First-principles data

NbIrSi (niobium iridium silicide) (Pnma, orthorhombic), (210) facet, Si-terminated, with Nb beneath by r2SCAN meta-GGA → surface energy 2.45 J/m2
L12 ScAl₃ (Pm-3m, cubic), dilute limit of P doping by r2SCAN meta-GGA (remark: it replaces Al; with a chemical potential of -0.33 eV for the replaced atom) → heat of solution from its element 0.06 eV
AlN (aluminum nitride), C–B complex (C_N–B_Al) by HSE06 hybrid DFT → metastable transition level above valence band (+2/+1) 1.15 eV, metastable transition level below conduction band (+2/+1) 4.45 eV, metastable transition level above valence band (+1/0) 1.11 eV, metastable transition level below conduction band (+1/0) 4.49 eV
anatase (TiO₂), vacancy–N complex (V_O–N_O) by r2SCAN meta-GGA (remark: N_O–v_O(+7) may not be converged; a level of N_O–v_O may be missing) → binding energy (positive if they attract) (N_O(+5) + v_O(+2) → N_O–v_O(+7)) -0.31 eV
Fe₀.₀₆₂Ga₀.₉₃₈P (F-43m, cubic), disordered solid solution by HSE06 hybrid DFT → calculated band gap 1.59 eV
Ti8GeSi7 (P-1), (001) surface, ending in Ti4GeSi3 over Ti4Si4 by r2SCAN meta-GGA → tensile surface stress averaged over directions 1.4 N/m
KNa2YSi6O15 (Imma), K vacancy, in the growth that favours it most by r²SCAN with HSE06 band edges (remark: further charges may be stable) → formation energy with Fermi level in mid gap 0.17 eV
(101)-oriented Hf2 N2 S1 surface (Immm, orthorhombic), Hf-terminated, with N beneath, from the bulk band edges by HSE06 hybrid DFT → electron affinity 1.23 eV
SrZrF₆ (strontium zirconium fluoride) (Cmme, orthorhombic), F vacancy, Wyckoff 16o, x = 0.19, y = 0.13, z = 0.74 by DD-RSH-CAM → transition level above valence band (+1/0) 10.06 eV, transition level below conduction band (+1/0) 2.53 eV, transition level above valence band (0/-1) 10.59 eV, transition level below conduction band (0/-1) 1.99 eV
Mg2Sn3O8 (P63mc), (21-30) surface, ending in O over half a plane of O and Sn2O2, from the bulk band edges by r2SCAN meta-GGA → electron affinity 4.03 eV
N2 O3 Ti3 (Cm, monoclinic), interstitial Ti by HSE06 hybrid DFT → transition level above valence band (+4/+3) 1.99 eV, transition level below conduction band (+4/+3) 0.99 eV, transition level above valence band (+3/+2) 2.48 eV, transition level below conduction band (+3/+2) 0.49 eV
Si, Cl–Sn complex (Clᵢ–Sn_Si) by HSE06 hybrid DFT → net spin moment (charge 0) 1 μB
Ta₂VF₁₂ (tantalum vanadium fluoride) (P-1, triclinic), (001) facet, F-terminated, with F, F and Ta beneath, from the bulk band edges by r²SCAN+U+rVV10 → electron affinity 3.99 eV
gamma-Si₃N₄ (Fd-3m, cubic), N-site P, growth conditions giving the lowest defect formation energy by r²SCAN with HSE06 band edges (remark: further charges may be stable) → formation energy with Fermi level in mid gap 5.11 eV
Gd₅In₃O (gadolinium indium oxide) (I4/mcm, tetragonal), (101) facet, terminated by a half layer of In, with Gd beneath by r2SCAN meta-GGA → work function 3.20 eV
(100)-oriented B2 S2 Se1 surface (I4₁md, tetragonal), terminated by B (out of BS), with S (out of BS) and B₂Se₂S₂ beneath by r2SCAN meta-GGA → outer atoms move out from slab middle (B) -0.35 Å
Ba3B6O11F2 (P21), (10-1) surface, ending in O over Ba, O and B and, on the other side, ending in 3 O over O by r2SCAN meta-GGA → mean surface energy 0.64 J/m², filled surface states above valence top 0.65 eV, mean tensile surface stress averaged over directions 0.3 N/m
Mo₅Al₂₂ intermetallic (Fdd2, orthorhombic), interchange of one Al atom and one Mo atom, charge: 0 by r2SCAN meta-GGA → energy to exchange two nearby atoms 1.68 eV
monoclinic HfO₂, Mg–In complex (Mg_Hf–In_Hf) by HSE06 hybrid DFT (remark: the host may rearrange around In_Hf–Mg_Hf(+1); the host may rearrange around In_Hf–Mg_Hf(0)) → transition level above valence band (+1/0) 0.44 eV, transition level below conduction band (+1/0) 5.25 eV
CuAlSnSe4 (I-4), Mg on Cu's site by r²SCAN+rVV10 with HSE06 band edges → transition level above valence band (+1/-1) 1.39 eV, transition level below conduction band (+1/-1) 0.20 eV
Cd₂BeO₃ (cadmium beryllium oxide) (Cmc2₁, orthorhombic), O-site F, 8b position, fractional coordinates 0.14, 0.19, 0.55, optimal growth conditions for forming the defect by r²SCAN with HSE06 band edges (remark: further charges may be stable) → formation energy with Fermi level in mid gap -0.95 eV
Ca1 Mg1 O7 P2 (P-1, triclinic), Mg-site Al, growth conditions giving the lowest defect formation energy by r²SCAN with HSE06 band edges (remark: further charges may be stable) → formation energy with Fermi level in mid gap 0.85 eV
AgGaSe₁.₇₉₂S₀.₂₀₈ (I-42d, tetragonal), disordered solid solution by HSE06 hybrid DFT → calculated band gap with spin-orbit coupling 1.44 eV, calculated gap bowing 0.19 eV
Bi1 O4 Te1 (C2, monoclinic), O-site N, 4c position, (x, y, z) = (0.1, 0.3, 0.36) by r²SCAN with HSE06 band edges → unpaired electrons (charge +1) 2, unpaired electrons (charge 0) 1, unpaired electrons (charge -1) 0.00
α-Y₂TiO₅, O-site N, 4c position, (x, y, z) = (0.27, 0.25, 0.38), growth chemical potentials minimizing the defect's E_form by r²SCAN with HSE06 band edges (remark: further charges may be stable) → formation energy with Fermi level in mid gap 1.67 eV
Hf₃ZrO₈ (hafnium zirconium oxide) (I-42m, tetragonal), Hf-site Al, crystallographic site 2a located at 0, 0, 0 by r²SCAN with HSE06 band edges → emission width at 300 K (electron capture at charge 0) 0.82 eV
GaN (gallium nitride), Sn–Ca complex (Sn_Ga–Ca_Ga) by HSE06 hybrid DFT → net spin moment (charge +1) 1 μB, net spin moment (charge 0) 0 μB
(001)-oriented Cd1 Ge2 P4 Zn1 surface (I-4, tetragonal), terminated by a half layer of P, with ZnGe beneath and, on the other side, terminated by a half layer of P, with CdGe beneath by r2SCAN meta-GGA → mean surface energy 0.89 J/m², filled surface states above valence top 0.13 eV, empty surface states below conduction bottom 0.51 eV, mean tensile surface stress averaged over directions 1.2 N/m
D019 WCo3 (P63/mmc), (10-10) surface, ending in 2 Co over WCo by r2SCAN meta-GGA → tensile surface stress averaged over directions 2.1 N/m
witherite (BaCO₃), O-site S, 4c position, (x, y, z) = (0.09, 0.25, 0.6) by r²SCAN with HSE06 band edges (remark: further charges may be stable) → zero phonon line (electron capture at charge +1) 5.02 eV, relaxation energy (electron capture at charge +1) 0.97 eV, mean phonon energy (electron capture at charge +1) 72 meV, lower bound on the Huang Rhys factor (electron capture at charge +1) 13.5, classical barrier to nonradiative capture (electron capture at charge +1) 4.21 eV, emission peak if radiative (electron capture at charge +1) 4.05 eV
MgZnO₂ (magnesium zinc oxide) (Pmc2₁, orthorhombic), interstitial O by r²SCAN with HSE06 band edges (remark: further charges may be stable) → transition level above valence band (+1/0) 0.71 eV, transition level below conduction band (+1/0) 3.15 eV, transition level above valence band (0/-2) 3.03 eV, transition level below conduction band (0/-2) 0.83 eV
Ag₃BiO₄ (silver bismuth oxide) (P-43n, cubic), (111) facet, O-terminated, with 3 Ag beneath and, on the other side, Bi-terminated, with 3 O beneath by r2SCAN meta-GGA → mean surface energy 0.45 J/m², mean tensile surface stress averaged over directions 0.7 N/m